DFT results

| Crystal | Symmetry | Functional | VBM offset between the two spin channels [eV] | Energy separation between the spin-up and spin-down conduction band minima [eV] |
|---|---|---|---|---|
| EuCdB5O10 | P21/c, no. 14 | r²SCAN | 0.04 | 3.97 |
| RbK2NpBr6 | P21/c, no. 14 | r²SCAN+U | 1.58 | 0.76 |
| Li7PuO6 | R3, no. 146 | r²SCAN+U | 0.65 | 0.38 |
| La4CoO8 | Cmmm | r²SCAN+U | 0.05 | 0.16 |
| Ca2Y3Si3O13 | P63/m | r²SCAN | 0.06 | 5.53 |
| Rb3NaPa3Se8 | R-3m, no. 166 | r²SCAN+rVV10 | 1.43 | 0.33 |
| EuMoO4Cl | P-1, no. 2 | r²SCAN | 0.14 | 3.07 |
| Na2NiCoF6 | P21/c, no. 14 | r²SCAN+U | 0.81 | 0.27 |
| CrTi3Sb2(PO4)6 | P1 | r²SCAN+U | 0.06 | 0.09 |
| NpH3F9 | Cc, no. 9 | r²SCAN+rVV10 | 1.24 | 0.08 |
| K2CoSi4O10 | P-1, no. 2 | r²SCAN+U | 0.65 | 0.05 |
| PuBr3 | C2/m | r²SCAN+rVV10 | 1.09 | 1.72 |